When FeSi2 in P4/mmm (-2% uniaxial strain along [001]) is calculated with LAK, the calculated band gap is 0.00 eV. Measurements on unstrained FeSi2 (Cmce) find a band gap of 0.88 eV (thermal gap extrapolated to 0 K, intrinsic range, resistivity vs temperature).

We ran r2SCAN on V2Pt3Ir3 in P-6m2 and found that its phonon-limited basal-plane resistivity at room temperature is 43.51 uOhm cm, its ρ_c (phonon-limited, 300 K) is 29.81 uOhm cm, its λ_e-ph is 0.465 and its 300 K electron mean free path is 3.571 nm.

When Mg4GeS5 in I4 is calculated with PBEsol, the elastic-constant Debye temperature T_D is 511.2 K.

When ZrZnGa in F-43m (lattice fixed to that of ZrCuGa) is calculated with r2SCAN, the density of states within about 0.2 eV of the Fermi energy is 0.466 states/eV per atom, the average Fermi velocity is 5.443 10⁵ m/s, the isotropically averaged Drude plasma energy is 4.591 eV and the direction-averaged ρλ is 13.04 10⁻¹⁶ Ω m².